Simulation summary

* Y2O2Te (I4/mmm): EV93 m_h* (harmonic average over directions) 0.438 m0
* GdInS₂ (R-3m): r²SCAN m_h* (harmonic average over directions) 0.289 m0, G_Hill 24.76 GPa, Hill-averaged Young's modulus 62.88 GPa, elastic stiffness c11 83.74 GPa, elastic stiffness c12 23.46 GPa, elastic stiffness c13 28.10 GPa
* SnS₂ (tin disulfide), two-dimensional crystal: GLLB-SC m_h* (harmonic average over directions) 0.504 m0
* RbK₄AgAs₂ (R-3m): HSE (remark: doubtful) m_h* (harmonic average over directions) 0.961 m0
* n = 3 Ruddlesden–Popper Sr₄Ti₃O₁₀, at p = 6 GPa: r²SCAN m_h* (harmonic average over directions) 1.455 m0
* Ba₂SiO₄ (barium orthosilicate) (P2₁/m): GGA-PBEsol (remark: doubtful) m_h* (harmonic average over directions) 5.023 m0
* ordered Cd₀.₄Mg₀.₆S₀.₆Se₀.₄ (Imm2), -1.6% (010) biaxial strain: BEEF-vdW m_h* (harmonic average over directions) 0.528 m0
* ordered Ge₀.₅Si₀.₅O₂ (Fdd2), +1.5% [001] uniaxial strain: GLLB-SC m_h* (harmonic average over directions) 2.848 m0
* ordered Mg₁.₅Zn₀.₅SnO₃ (P4mm), at p = 3 GPa: rev-vdW-DF2 (remark: doubtful) m_h* (harmonic average over directions) 1.790 m0
* ordered WS₀.₇₅Se₁.₂₅ (Pm), -1.6% (001) biaxial strain: r²SCAN+D3(BJ) m_h* (harmonic average over directions) 0.830 m0, E_strained − E_unstrained 8.742 meV/atom, mean in-plane stress (negative in compression) -4.513 GPa
* BaScAgTe3 (Cmcm): GGA-PBEsol (remark: doubtful: the gap is so narrow that the bands may be inverted) m_h* (harmonic average over directions) 0.241 m0
* PbHg₂Zn₃Se₆ (Pmm2): vdW-DF-cx m_h* (harmonic average over directions) 0.941 m0
* CsInSe (P4/nmm): optB88-vdW m_h* (harmonic average over directions) 1.164 m0
* C₆H₃Cl₂NO₂ (P2₁/m), at p = 6 GPa: PBEsol+D3 m_h* (harmonic average over directions) 3.232 m0
* corundum-type indium sulfide, under +5.4% shear between [11-20] and [1-100]: BEEF-vdW m_h* (harmonic average over directions) 0.682 m0
* V₂MoO₈ (Cmm2): SCAN m_h* (harmonic average over directions) 1.874 m0
* Bi₂S₂Te (Immm): r²SCAN (remark: doubtful) m_h* (harmonic average over directions) 0.248 m0
* Mg₃Cd₄Se₇ (R3m): r²SCAN m_h* (harmonic average over directions) 0.411 m0, G_Hill 16.13 GPa, Hill-averaged Young's modulus 43.74 GPa, elastic stiffness c11 76.98 GPa, elastic stiffness c12 39.52 GPa
* CdSiP₂ (cadmium silicon phosphide) (I-42d), +1.5% (001) biaxial strain: TASK m_h* (harmonic average over directions) 0.318 m0; vs expt.: unstrained CdSiP2 (chalcopyrite, I-42d): hole mass = 0.7 m_e
* ordered AgCd₀.₅Zn₁.₅GaS₄ (P1), uniaxial ε_[010] = +3%, ε_⊥ = 0: GGA-PBEsol m_h* (harmonic average over directions) 0.444 m0, E_strained − E_unstrained 5.569 meV/atom, uniaxial stress σ (positive in tension) 3.046 GPa
* SiO₂ (silica) (Cc), +1.5% (001) biaxial strain: SCAN+rVV10 (remark: doubtful) m_h* (harmonic average over directions) 2.430 m0
* Al4As3Sb (R3m), -1% uniaxial strain along [0001]: r²SCAN m_h* (harmonic average over directions) 0.280 m0, E_strained − E_unstrained 0.990 meV/atom, uniaxial stress σ (positive in tension) -1.292 GPa
* Ba₂Bi₂O₅ (P2₁/c): SCAN m_h* (harmonic average over directions) 1.461 m0
* C₄H₁₀Cl₂N₁₀Zn (C2/c), at p = 8 GPa: rVV10 (remark: doubtful) m_h* (harmonic average over directions) 6.188 m0